DFT results

[MACE-MPA-0 (machine-learned potential)] TiWO4 (space group Pc): elastic Debye temperature = 396.2 K
[DFT (PBE)] Sn4Te3Se (space group Pm-3m) (remark: doubtful): shear modulus (Hill average) = 27.47 GPa, Young's modulus (Hill average) = 67.84 GPa, Poisson's ratio (Hill average) = 0.235, longitudinal speed of sound in a polycrystal = 3.594 km/s, transverse speed of sound in a polycrystal = 2.115 km/s, elastic Debye temperature = 220.6 K
[PBE+D2] Li3NbTe2S2 (space group Cmm2): energy of formation = -0.95 eV/atom
[PET-OMat-S+D3(BJ) (machine-learned potential)] W3MoSe3S3Te2 (space group Pm): energy of formation = -0.58 eV/atom